DFT results

When the (110) surface of Ag3Cu (P4/mmm) (8.0 Å film) is calculated with MS1 (remark: doubtful: it includes the strain energy of another functional's geometry), the surface energy is 1.0 J/m2.
When the (11-20) surface of CdSn2As2 (R-3m) (4.0 Å film) is calculated with PET-OMAD-S (machine-learned potential), the surface energy is 0.5 J/m2.
When the (110) surface plane of Cr4W (I4/m, No. 87) (4.6 Å film) is calculated with MACE-MPA-0 (machine-learned potential), the surface energy is 3.2 J/m2.
We ran DFT-HSE06 on the (001) surface plane of Ta4HfC5 (I4/m, No. 87) (6.7 Å film) (remark: doubtful: it includes the strain energy of another functional's geometry) and found that its surface energy is 1.7 J/m2.
When the (10-10) surface plane of AlCuCe (P-62m, No. 189) (5.9 Å film) is calculated with PET-OMat-S (machine-learned potential), the surface energy is 0.9 J/m2.
We ran DFT-HSE06 on the (101) surface of W3RuIr2 (P4/mmm) (5.4 Å film) (remark: doubtful: it includes the strain energy of another functional's geometry) and found that its surface energy is 3.3 J/m2.
When the (11-20) surface plane of PtCsF6 (R-3m, No. 166) (4.0 Å film) is calculated with BLYP (remark: doubtful: it includes the strain energy of another functional's geometry), the surface energy is 0.1 J/m2.
When the (11-20) surface plane of Sc2SbTe (R3m, No. 160) (4.0 Å film) is calculated with DFT-r2SCAN, the surface energy is 0.7 J/m2.
We ran DFT-PBEsol on the (10-10) surface of Mg2ScPd2 (P-3m1) (11.7 Å film) and found that its surface energy is 1.3 J/m2.
When the (100) surface plane of PtCuSrGe2 (I-4m2, No. 119) (12.9 Å film) is calculated with DFT-HSE06 (remark: doubtful: it includes the strain energy of another functional's geometry), the surface energy is 0.9 J/m2.
When the (101) surface of SrZn2P2 (I4/mmm) (11.2 Å film) is calculated with HISS (remark: doubtful: it includes the strain energy of another functional's geometry), the surface energy is 0.7 J/m2.
When the (11-20) surface plane of Al5Ni2Rh2Ir (R3m, No. 160) (4.2 Å film) is calculated with DFT-PBEsol, the surface energy is 2.0 J/m2.
We ran DFT-HSE06 on the (001) surface plane of Au8Rh (I4/mmm, No. 139) (6.1 Å film) (remark: doubtful: it includes the strain energy of another functional's geometry) and found that its surface energy is 1.1 J/m2.
We ran HISS+SOC on the (100) surface of In5P3Sb2 (C2) (4.8 Å film) (remark: doubtful: it includes the strain energy of another functional's geometry) and found that its surface energy is 1.0 J/m2.
We ran DFT-HSE06 on the (110) surface of Hf3Pd5 (P4/mmm) (12.0 Å film) (remark: doubtful: it includes the strain energy of another functional's geometry) and found that its surface energy is 1.6 J/m2.
We ran SG4 on the (010) surface plane of CaCs2ClI3 (Immm, No. 71) (15.1 Å film) (remark: doubtful: it includes the strain energy of another functional's geometry) and found that its surface energy is 0.1 J/m2.
When the (101) surface plane of Ir2BaB2 (I4/mmm, No. 139) (3.7 Å film) is calculated with DFT-HSE06 (remark: doubtful: it includes the strain energy of another functional's geometry), the surface energy is 1.5 J/m2.
When the (110) surface plane of InCuPdTi (F-43m, No. 216) (4.4 Å film) is calculated with DFT-HSE06 (remark: doubtful: it includes the strain energy of another functional's geometry), the surface energy is 1.4 J/m2.
We ran DFT-r2SCAN on the (100) surface plane of Nb2ZrHfSi2 (I4mm, No. 107) (3.8 Å film) and found that its surface energy is 2.4 J/m2.
When the (100) surface plane of Ag3MnS4 (I-42m, No. 121) (11.2 Å film) is calculated with DFT-PBEsol, the surface energy is 0.4 J/m2.
When the (110) surface plane of Cu3Ag (P4/mmm, No. 123) (7.6 Å film) is calculated with MACE-MPA-0 (machine-learned potential), the surface energy is 1.1 J/m2.
We ran HSEsol on the (001) surface plane of AlCsSe2 (C2/c, No. 15) (22.2 Å film) (remark: doubtful: it includes the strain energy of another functional's geometry) and found that its surface energy is 0.5 J/m2.
We ran DFT-r2SCAN on the (100) surface plane of InZr2Mg (I4/mmm, No. 139) (4.4 Å film) and found that its surface energy is 1.4 J/m2.
When the (010) surface plane of CoTa5 (Cmmm, No. 65) (19.9 Å film) is calculated with DFT-PBEsol, the surface energy is 2.7 J/m2.